Computed values

## Al<sub>3</sub>Pt<sub>2</sub> (#164)
r²SCAN results
ħΩ_p: 5.5 eV
root mean square electron velocity on the Fermi surface: 1.06 ×10⁶ m/s
spin-summed Fermi-level DOS: 0.17 per eV per atom
λ<sub>ep</sub>: 0.17
electron–phonon transport coupling constant λ<sub>tr</sub>: 0.17
λ<sub>tr</sub>-weighted median phonon energy: 19 meV

## Mo<sub>2</sub>V<sub>2</sub>W (#166)
r²SCAN results
a-axis plasma energy: 6.3 eV
c-axis plasma frequency: 5.5 eV